amorphous Ga-Zn mixed oxide with a molar Ga-to-Zn ratio of 1:1, O atom (bonded to 1 Ga and 2 Zn at 1.79 to 1.94 Å), no defects, quench #6 / r²SCAN (remark: such values missed their lab check; a learned potential made the glass) / C_Q(¹⁷O): 4.50 MHz / EFG asymmetry parameter η: 0.62
wurtzite GaN (P63mc), Li on Ga's site next to O on N's site, net spin 2 μB at charge +1 and 1 μB at charge 0 / HSE06 (remark: from an extrapolated curve; such values missed their lab check) / reorganization energy in charge state +1, from the optimized geometry of charge state 0: 0.57 eV / dimensionless Huang–Rhys coupling constant S for the defect relaxing in charge state +1 from its charge 0 geometry: 14
the aqueous equilibrium [V(H2O)6]³⁺ + H2PO4⁻ ⇌ [V(H2PO4)(H2O)5]²⁺ + H2O, ligand, in any protonation state: phosphate / ωB97M-V/SMD//B3LYP-D4 with no outer waters (remark: this method missed its lab check; the method's mean absolute error on like measurements is 9.3 log units) / decadic logarithm of the complexation constant at 25 °C: 11.3 / standard Gibbs energy of reaction (Δ_rG°) at 25 °C: -64.6 kJ/mol
alpha-quartz SiO2 (P3221), Zr on Si's site next to interstitial H, net spin 1 μB at charge 0 and 0 μB at charge -1, in a metastable form at charge 0 / HSE06 + one-dimensional multiphonon theory (remark: one charge is never the lowest (negative U); the carrier moves to other atoms on the way, and a lower barrier may exist; one vibration describes it poorly; other routes probably dominate; depends on where the coupling is taken; such values missed their lab check badly, and real capture can be far faster) / hole-capture cross section of the -1 charge state at 300 K, direct multiphonon process: 5.3e-18 cm² / hole-capture cross section of the -1 charge state at 150 K, direct multiphonon process: 6.9e-18 cm² / hole-capture cross section of the -1 charge state at 450 K, direct multiphonon process: 7.7e-18 cm² / hole capture coefficient C_p at 300 K by direct multiphonon capture, initial charge state -1: 3e-11 cm³/s / E_a(σ_p) near 300 K, q = -1 before capture: 0.01 eV
surface reaction SiH3CH3(ads) → SiH2CH3(ads) + H(ads) on Co/Si-terminated CoSi(100) initially covered with CH3 at 6.8 per nm², supercell area of 1.17 nm² / r2SCAN+rVV10//rev-vdW-DF2 (remark: the same calculation in rev-vdW-DF2 missed its lab check on clean surfaces' barriers; the layer rearranges into a higher form than its reference, and a lower one may exist; any barrier to entering the layer is left out; the slab's lower magnetic state isn't used) / apparent activation barrier, referenced to the gas-phase reactant: -0.33 eV
gas-phase dissociation LaEt2(OH) → LaEt2 + OH / PBE0-D3(BJ)//ωB97X-D3(BJ) (remark: not checked against measurements) / D_0: 5.18 eV
H-terminated AlN(0001) apart from the reaction site, reaction In(CH3)3(g) + NH2* → NH(In(CH3)2)* + CH4(g) (exchange with a surface group; the two bonds swap partners) at a surface Al atom, θ(H) = 3/4, H adsorbed on a neighbouring Al atom, in-plane cell area 1.00 nm² / transition-state theory on ωB97M-V//r2SCAN+rVV10 (remark: not checked against measurements; a lower path may exist; other bonds change too; the surface rearranged as it relaxed) / log10 of the rate in s⁻¹ per unoccupied site for gas-phase reactant at 1 Torr crossing the barrier at 1100 °C: -1.1 / log10 of the rate in s⁻¹ per unoccupied site for gas-phase reactant at 1 Torr crossing the barrier at 1350 °C: -0.7 / log10 of the rate in s⁻¹ per unoccupied site for gas-phase reactant at 1 Torr crossing the barrier at 1600 °C: -0.5
cubic TiN (Fm-3m), adsorbed O* on the (100) facet, (501) vicinal slab (unreconstructed, steps ∥ [010], terrace width 10.5 Å), step-site O, one O per 8.4 Å step length, bonds: 1×N (terrace), 1×Ti (terrace), 1×Ti (step edge) / PBEsol (remark: not checked against measurements; on a coarse k-mesh; may be a saddle) / energy relative to the most stable step site: 3.48 eV
dissociation of adsorbed CH3CH2I into adsorbed CH2CH2I and H on the Ir(111) surface precovered with 1.9 MeCp ligands per nm², supercell area of 1.61 nm² / RPBE//rev-vdW-DF2 (remark: any barrier to entering the layer is left out; further bonds break past the saddle) / apparent activation barrier, referenced to the gas-phase reactant: 0.85 eV
additional F atom in a-Ta50N32O18, in one cell, at the most stable site, with nearby atoms Ta 2.09, Ta 2.12, Ta 2.23, O 2.40 Å away / r²SCAN (remark: a learned potential made the glass) / QTAIM charge on F: -0.76 e / approximate partial volume of F: 4.2 Å3 / displacement of the most displaced host atom (O): 0.12 Å
amorphous In-Ga-Zn-O (In:Ga:Zn = 1:1:2), O atom (bonded to 2 Ga and 1 Zn; 3.50 Å from the defect) at an O vacancy with one H 4.8 Å away (charge -1; as H on metal; the missing O was bonded to 1 In and 2 Zn; the metals nearest to the vacant site are In at 1.4 Å, Zn at 2.0 Å, Zn at 2.5 Å, Zn at 3.1 Å and Zn at 3.3 Å) / HSE06 on r2SCAN geometries (remark: such values missed their lab check; a learned potential made the glass; metals trap two of the electrons, and in HSE06 such forms are almost never as stable as charge +1) / C_Q(¹⁷O): 4.53 MHz
clean AlAs(110) surface, reaction GeH4(g) → GeH3* + H* (dissociative adsorption; GeH3 goes to the Al atom and H to the As atom) at two bonded surface atoms (bare Al and bare As), cell area 1.36 nm² / transition-state theory on rev-vdW-DF2//r2SCAN+rVV10 (remark: r2SCAN+rVV10 missed its lab check on barriers) / log10 of the gas-surface reaction rate per available site (s⁻¹) at a reactant partial pressure of 1 Torr and 400 °C: -1.3 / log10 of the gas-surface reaction rate per available site (s⁻¹) at a reactant partial pressure of 1 Torr and 550 °C: -0.3 / log10 of the gas-surface reaction rate per available site (s⁻¹) at a reactant partial pressure of 1 Torr and 700 °C: 0.3 / log10 of the first-order rate constant in s⁻¹ for barrier crossing from the adsorbed state at 400 °C: 5.4 / log10 of the first-order rate constant in s⁻¹ for barrier crossing from the adsorbed state at 550 °C: 6.7 / log10 of the first-order rate constant in s⁻¹ for barrier crossing from the adsorbed state at 700 °C: 7.6
amorphous Al2O3 on amorphous InGa3Zn2O8, O atom (bonded to 1 O at 1.48 Å and 2 In at 2.07 to 2.44 Å; 2.8 Å from the defect's centre; 5.8 Å into the amorphous InGa3Zn2O8 from the other interface) at interstitial O (charge 0; 6.4 Å into the amorphous InGa3Zn2O8 from the interface) in a stack / PBEsol ΔSCF on HSE06 geometries (remark: atoms' shifts narrowly missed their lab check; one small model of the interface; includes a wider rearrangement of the stack; atoms move off their sites; a final state kept from drawing electrons into an empty level) / O 1s CLS vs. mean BE inside defect-free a-InGa3Zn2O8: 1.42 eV / oxygen 1s chemical shift excluding final-state screening, referred to the average photoemission line inside the amorphous InGa3Zn2O8 film without the defect: 1.34 eV / ΔBE(O 1s), final-state component, w.r.t. avg. BE inside defect-free a-InGa3Zn2O8: 0.08 eV
amorphous In2O3, O atom (of a hydroxyl; neighbours In at 2.21 Å (which has 5 O), In at 2.30 Å (5 O), In at 2.37 Å (6 O); H at 0.988 Å; 0.99 Å from the defect) at interstitial H (charge -1; as a hydroxyl; nearest metals In at 2.3 Å, In at 2.6 Å, In at 2.7 Å, In at 2.9 Å and In at 3.0 Å) / LAK on r2SCAN geometries (remark: such values missed their lab check; a learned potential made the glass; metals trap two of the electrons, and in HSE06 such forms are almost never as stable as charge +1; includes a lasting rearrangement of the glass) / C_Q(¹⁷O): -6.35 MHz / EFG asymmetry parameter η: 0.38
O interstitial near where Al2O3 meets the (0001) face of Al0.25Ga0.75N, 4.8 Å into the Al0.25Ga0.75N from interface 1, the Ga face, (0001), of Al0.25Ga0.75N against Al2O3, bonded to 2 Al + 2 Ga at charge +2, bonded to 3 Al at charge -2 / HSE06 (remark: one site in one model; includes a wider rearrangement of the stack; the defect moves or rebonds away from this site; this method missed its lab check; includes rebonding) / total mass-weighted displacement, 0/-2: 7.9 amu^½ Å
vacant O site near the interface of orthorhombic-phase Hf0.5Zr0.5O2(100) on amorphous Al2O3, a-Al2O3 side, 2.3 Å from interface 1, site with 3 Al nearest neighbors / r²SCAN (remark: one site in one model; a metastable level in HSE06; a lower structure may be missing; the same calculation in HSE06 missed its lab check) / E_t − E_V (+2/+1, o-Hf0.5Zr0.5O2): 3.68 eV
O-deficient antipolar orthorhombic (Pbca) ZrO2 with 1.56% of the O sites vacant, uncompensated, epitaxially matched to polar-phase (001) at 0% in-plane biaxial strain, oriented to minimize its own energy, Zr32O63 cell / r²SCAN (remark: not checked against measurements) / total energy difference with respect to the Pca2_1 ferroelectric film: -10.8 meV per formula unit
amorphous Ga-Zn oxide (Ga:Zn = 2:1), Ga atom (bonded to 5 O; 3.60 Å from the defect) at an O vacancy (charge 0; the missing O was bonded to 3 Ga; nearest metals Ga at 1.5 Å, Ga at 1.9 Å, Ga at 2.2 Å, Ga at 3.1 Å and Zn at 3.4 Å) / r²SCAN (remark: not checked against measurements; a learned potential made the glass; includes a lasting rearrangement of the glass; with the core hole its sign may differ) / Ga 1s BE shift (initial state only) vs. mean Ga BE of the defect-free film: 0.03 eV / Ga 1s binding energy shift in the initial-state approximation, relative to the same atom without the defect: -0.16 eV
Hf(NH3)I3* dissociation to Hf(NH3)I2* + I* on the HfN(100) surface exposing both Hf and N / rev-vdW-DF2 (remark: this method missed its lab check) / activation energy from the adsorbed reactant: 0.21 eV
surface formed by adsorbing HF on bare rutile SnO2(110) at an areal density of 3.1 nm⁻², 1.29 nm² supercell / r2SCAN+rVV10 (remark: sensitive to the slab's thickness) / valence band edge of the top half of the slab, referenced to the vacuum level: -8.15 eV / E_CBM − E_vac for the slab's top half: -5.87 eV
orthorhombic TiSi (Pnma), site-exchange disorder, Bragg–Williams order parameter 0.50, with 1 for perfect order and 0 for complete disorder, initialized ferromagnetically / LDA on PBEsol geometries (remark: the lattice partly rebuilt itself on relaxing; a cell changed shape, which a film might not allow; relaxed without spin) / mean absolute local magnetic moment: 0.00 μ_B / largest local magnetic moment magnitude: 0.00 μ_B
surface reaction AlF* + H* = Al* + HF* on the Al/Ru-terminated (110) facet of RuAl / harmonic transition-state theory on optB88-vdW//rev-vdW-DF2 (remark: the same calculation in rev-vdW-DF2 missed its lab check on barriers) / log10 of the site-normalized forward rate constant in s⁻¹ at unit coverages, 200 °C: -11.8 / log10 of the site-normalized forward rate constant in s⁻¹ at unit coverages, 300 °C: -7.4 / log10 of the site-normalized forward rate constant in s⁻¹ at unit coverages, 400 °C: -4.3 / log₁₀(k_−1/s⁻¹), reverse step, per site with θ = 1 for each reacting adsorbate, T = 300 °C: 12.4
zinc-blende GaP, O_P–H_i pair, charge +1, spin 1/2, about Cs symmetry, nucleus: Ga with 1 H at 2.19 Å and 3 P at 2.33 to 2.34 Å, with the most spin / DD-PBE0 on HSE06 geometries (remark: this charge is never the stable one; the isotropic part lacks core polarization) / isotropic hf interaction constant a of ⁶⁹Ga: 672 MHz / b(⁶⁹Ga) (axial hf term, A∥ = a + 2b): 94.7 MHz
bilayer of GaSe-type Ga2SSe (S-Ga-Ga-Se from the bottom) on H-MoTe2 sliding from AbA BaaB to AbA CbbC stacking, site order bottom to top, uppercase = anion, coherently strained layers / HSE06-D3(BJ) on r2SCAN+rVV10 geometries (remark: not checked against measurements) / change in the vacuum-to-vacuum electric potential difference, top minus bottom: 16.1 mV / switchable vertical polarization in 2D (half the absolute difference in areal dipole density between the two states): 0.071 pC/m
reaction H2* → 2 H* on Al-terminated Al3Ta(110) precovered with 3.6 N(CH3)2 per nm², supercell area of 1.4 nm² / rev-vdW-DF2 (remark: this method missed its lab check on clean surfaces' barriers; the saddle is mainly another motion than the bond's breaking; it binds differently on the clean surface) / transition-state energy relative to that on the clean surface, both referenced to the gas phase: -0.11 eV
amorphous Al2O3 on amorphous In3GaZn2O8, O atom (bonded to 3 Al at 1.78 to 1.94 Å; 2.2 Å from the defect's centre; 5.3 Å into the amorphous Al2O3 from the other interface) at an O vacancy (charge +2; 5.2 Å into the amorphous Al2O3 from the interface) in a stack / PBEsol ΔSCF on HSE06 geometries (remark: atoms' shifts narrowly missed their lab check; one small model of the interface; includes a wider rearrangement of the stack) / O 1s CLS vs. mean BE inside defect-free a-Al2O3: 1.05 eV / oxygen 1s chemical shift excluding final-state screening, referred to the average photoemission line inside the amorphous Al2O3 film without the defect: 1.09 eV / ΔBE(O 1s), final-state component, w.r.t. avg. BE inside defect-free a-Al2O3: -0.04 eV
reaction Ru(EtCp)(dmpd)* → Ru(EtCp)* + dmpd* on Ru(0001) precovered with 7.5 NH per nm², 1.59 nm² cell, dmpd: 2,4-dimethylpentadienyl / harmonic transition-state theory on rev-vdW-DF2 (remark: this method missed its lab check on clean surfaces' barriers; the layer has a lower arrangement that the search missed; DFT didn't follow the whole path; may be too fast, as any rise to the separated fragments isn't counted) / log10 k_fwd (s⁻¹) at 200 °C: -7.1 / log10 k_fwd (s⁻¹) at 300 °C: -3.7 / log10 k_fwd (s⁻¹) at 400 °C: -1.3 / log10 of the reactive sticking probability at 300 °C, assuming no blocking by the layer: -14.5
HfO2/SiO2 on Si(001), Si on Hf's site (charge 0; 1.9 Å into the amorphous HfO2 from the SiO2/HfO2 interface nearest the channel's lower face; nearest its centre are Si at 0.0 Å, O at 1.6 Å and O at 1.6 Å) in a stack / PBEsol on HSE06 geometries (remark: atoms' shifts narrowly missed their lab check; one small model of the interface; includes a wider rearrangement of the stack) / defect-induced Hf 4f core-level binding energy shift (initial-state approximation, single atom at 3.7 Å from the defect centre, lower-valued of 2 groups there): 0.08 eV / defect-induced initial-state Hf 4f binding-energy shift for one atom 3.7 Å from the defect center (higher-valued of 2 site types at that distance): 0.20 eV / defect-induced O 1s core-level binding energy shift (initial-state approximation, single atom at 3.7 Å from the defect centre, lower-valued of 2 groups there): 0.14 eV / defect-induced initial-state O 1s binding-energy shift for one atom 3.7 Å from the defect center (higher-valued of 2 site types at that distance): 0.23 eV
the reaction PO* → O* + P* on Pt(111) / optB88-vdW//rev-vdW-DF2 (remark: the same calculation in rev-vdW-DF2 missed its lab check) / activation energy from the adsorbed reactant: 2.18 eV
the aqueous cleavage of the Zr-O bond of ZrF3-OZr(OH)3 (a cluster model of ZrO2) by H2O2 (keeping its O-O bond), 3 further explicit waters, etchant at 1 mol/L, a path on which the metal first binds the new group / LC-ωPBE-D3(BJ)/SMD//B3LYP-D4 (remark: this method missed its lab check; the change with temperature is unreliable; the metal has fewer neighbors than in many solids, so may react far more easily than its film; the metal may hold too few waters; ωB97M-V's barriers on metals are below measured ones; forms with a further bridge, which can be much lower, were left out) / log10 of the per-bond transition state theory rate in s⁻¹ at 80 °C in 1 M etchant: 4.7
3-atom Rh cluster on the bare m-WO3(001) surface, unreacted on the surface / PBEsol (remark: the same calculation in r2SCAN+rVV10 missed its lab check; an atom lies within the surface; the flat form isn't level) / energy of the heaped or upright form relative to the flat-lying form: 0.46 eV
gaseous CHBrI, name: bromoiodomethyl radical / binary-encounter-Bethe (BEB) theory on G0W0 levels//ωB97X-D3(BJ) (remark: not checked against measurements) / total ionisation cross section σ_ion for 10 eV electrons: 0.199 Å² / total ionisation cross section σ_ion for 12 eV electrons: 1.16 Å² / total ionisation cross section σ_ion for 15 eV electrons: 3.18 Å² / total ionisation cross section σ_ion for 20 eV electrons: 6.18 Å² / total ionisation cross section σ_ion for 30 eV electrons: 9.80 Å² / total ionisation cross section σ_ion for 50 eV electrons: 12.1 Å²